Simulation summary

CaSnSiO5 [C2/c, no. 15] by PBEsol → optical permittivity ε_opt 3.50
Pt2B [P63/mmc] by revPBE+D3 → E_f -0.17 eV/atom